Calculated properties

We ran DFT (r2SCAN) on an O atom (bonded to 2 In, 1 Ga and 1 Zn; 3.98 Å from the defect) at interstitial H (charge -1; as H on metal; nearest metals In at 1.8 Å, In at 1.8 Å, Ga at 2.7 Å, Ga at 3.1 Å and In at 3.2 Å) in amorphous-phase InGaZnO₄ (remark: such values missed their lab check; a learned potential made the glass; usually not the lowest form at this charge) and found that its quadrupole coupling C_Q of ¹⁷O is 2.45 MHz and its field-gradient asymmetry η is 0.58.